Relaxed structures from a DFT study of these cases:
- bulk polar (Pca21) Hf0.5Zr0.5O2; ordered alloy, stress-free
- bulk bcc W; stress-free
- a shorted capacitor of polar (Pca21) Hf0.5Zr0.5O2 (001) between W(110) electrodes; 8 cation planes thick, ordered alloy, bcc W strained to fit the film, abrupt single-domain model

They can include metastable forms, forms that only their symmetry keeps from distorting, and reference structures, such as a clean host or a free molecule. Many lattices were held, and may come from another functional. Learned potentials proposed many of the starting structures, and made any amorphous part.

A periodic stack of film and electrode (24 Hf, 97 O, 55 W and 24 Zr atoms), relaxed in r2SCAN+rVV10 with its third lattice vector free:
200
Lattice="5.2453 0 0 0.0046 15.1053 0 -0.323 3.4883 31.8254" pbc="T T T"
Zr 2.52 7.522 0.018
Hf 5.103 10.006 0.081
O 0.747 6.601 0.59
O 3.382 10.975 0.639
O 3.373 0.917 0.651
O 0.751 1.54 0.745
O 3.431 5.952 0.763
O 0.813 11.607 0.804
O 1.399 8.967 1.115
O 4.012 13.584 1.14
O 4 3.508 1.178
O 1.355 4.02 1.177
O 4.031 8.592 1.198
O 1.374 14.079 1.162
Hf 0.16 2.589 2.49
Zr 2.785 4.906 2.523
Hf 0.156 7.59 2.466
Zr 2.761 9.997 2.483
Hf 0.165 12.688 2.495
Zr 2.78 15.037 2.471
O 1.922 6.65 3.125
O 4.553 0.891 3.173
O 1.931 1.635 3.168
O 4.559 5.92 3.199
O 4.539 10.97 3.155
O 1.915 11.69 3.199
O 3.864 3.55 3.74
O 1.213 3.969 3.735
O 3.836 8.605 3.711
O 1.186 8.992 3.685
O 3.848 13.642 3.711
O 1.214 14.053 3.723
Zr 2.44 2.578 5.039
Hf 5.069 4.922 5.028
Zr 2.444 7.618 5.005
Hf 5.062 9.965 4.995
Zr 2.445 12.664 5.028
Hf 5.063 14.999 5.012
O 3.29 5.891 5.649
O 3.29 0.848 5.659
O 0.654 1.613 5.677
O 0.669 6.645 5.678
O 3.305 10.931 5.661
O 0.666 11.675 5.686
O 1.368 9.008 6.241
O 4.004 3.554 6.267
O 1.36 3.972 6.261
O 4.012 8.588 6.251
O 4.011 13.62 6.259
O 1.362 14.042 6.261
Hf 0.152 2.597 7.54
Zr 2.775 4.944 7.546
Hf 0.163 7.642 7.529
Zr 2.786 9.975 7.537
Hf 0.16 12.67 7.537
Zr 2.785 15.007 7.55
O 1.94 1.653 8.141
O 4.563 5.922 8.182
O 1.932 6.687 8.17
O 4.557 10.953 8.212
O 1.934 11.708 8.171
O 4.568 15.974 8.184
O 3.857 3.563 8.782
O 1.211 3.985 8.775
O 3.862 8.594 8.791
O 1.217 9.019 8.794
O 3.866 13.619 8.787
O 1.216 14.044 8.793
Hf 5.06 4.935 10.048
Zr 2.433 2.581 10.052
Zr 2.433 7.637 10.071
Hf 5.056 9.957 10.067
Zr 2.445 12.658 10.068
Hf 5.055 14.99 10.066
O 0.622 1.644 10.639
O 3.252 15.919 10.632
O 3.268 5.883 10.65
O 0.652 6.668 10.717
O 3.288 10.915 10.709
O 0.662 11.679 10.714
O 3.988 3.555 11.299
O 1.339 3.977 11.279
O 3.997 8.583 11.337
O 1.353 9.022 11.349
O 3.994 13.595 11.315
O 1.353 14.037 11.319
Hf 0.145 2.584 12.543
Zr 2.758 4.952 12.545
Hf 0.175 7.665 12.598
Zr 2.8 9.986 12.617
Hf 0.172 12.646 12.571
Zr 2.791 15.004 12.58
O 4.63 15.873 13.032
O 1.961 1.681 13.06
O 4.567 5.914 13.142
O 1.948 6.717 13.202
O 4.606 10.903 13.228
O 1.967 11.735 13.202
O 3.844 3.56 13.819
O 1.216 3.993 13.761
O 3.905 13.559 13.849
O 1.248 14.036 13.85
O 3.896 8.585 13.896
O 1.25 9.051 13.926
Zr 2.364 2.594 15.04
Hf 5.037 4.952 14.99
Hf 5.052 14.994 14.997
Zr 2.433 7.659 15.139
Hf 5.057 9.975 15.15
Zr 2.432 12.712 15.129
O 3.161 15.778 15.306
O 0.405 1.757 15.357
O 3.287 5.914 15.63
O 3.268 10.943 15.639
O 0.615 6.724 15.658
O 0.649 11.741 15.677
O 1.278 4.102 16.218
O 4.003 3.657 16.381
O 1.254 14.147 16.448
O 3.934 8.659 16.457
O 3.948 13.665 16.463
O 1.298 8.965 16.588
O 2.118 2.055 17.099
Hf 0.194 2.667 17.434
Zr 2.78 15.266 17.351
Zr 2.715 4.871 17.56
Hf 0.027 7.482 17.55
Zr 2.757 10.107 17.602
Hf 0.156 12.691 17.601
O 4.755 10.804 17.976
O 2.073 11.99 17.98
O 4.611 16.036 17.958
O 0.838 5.68 18.087
O 3.406 6.714 18.09
O 2.237 16.145 19.163
W 4.925 10.691 20.023
W 0.808 5.25 20.059
W 3.287 6.701 20.111
W 2.166 12.153 20.062
W 4.18 16.318 20.114
W 3.77 3.932 20.23
W 1.398 2.564 20.261
W 4.528 13.48 20.309
W 0.317 8.068 20.373
W 2.635 9.398 20.358
W 1.6 14.727 20.39
W -0.149 3.224 22.385
W 2.228 4.612 22.383
W 4.608 5.958 22.4
W 1.731 7.285 22.415
W 4.103 8.715 22.43
W 1.233 10.121 22.431
W 3.61 11.447 22.418
W 0.729 12.754 22.427
W 3.123 14.191 22.418
W 0.265 15.592 22.414
W 2.698 16.95 22.433
W 3.639 3.893 24.604
W 0.769 5.254 24.595
W 3.163 6.636 24.603
W 0.295 8.021 24.607
W 2.656 9.385 24.63
W -0.205 10.752 24.642
W 2.2 12.139 24.626
W 4.587 13.51 24.63
W 1.713 14.877 24.637
W 4.108 16.26 24.642
W 1.257 17.627 24.619
W 2.181 4.564 26.803
W 4.596 5.947 26.785
W 1.719 7.309 26.797
W 4.088 8.699 26.84
W 1.237 10.084 26.849
W 0.756 12.792 26.832
W 3.142 14.179 26.835
W -0.204 3.208 26.862
W 3.622 11.415 26.864
W 0.299 15.597 26.865
W 2.67 16.943 26.856
W 3.584 3.969 28.948
W 3.104 6.534 28.892
W 0.341 8.054 28.893
W 1.811 14.824 28.903
W 4.647 13.523 28.958
W 0.674 5.256 29.063
W 2.679 9.296 29.08
W -0.28 10.609 29.096
W 2.162 11.994 29.065
W 4.1 16.153 29.114
W 1.226 17.732 29.062
O 1.05 13.458 30.321
O 3.9 12.196 30.415
O 3.041 17.678 30.419
O 0.354 6.825 30.571
O 2.958 7.71 30.594
O 0.265 16.851 30.662
Zr 2.077 6.079 31.784
Hf 4.71 8.38 31.768
Zr 2.106 16.135 31.771
Hf 4.742 18.515 31.804
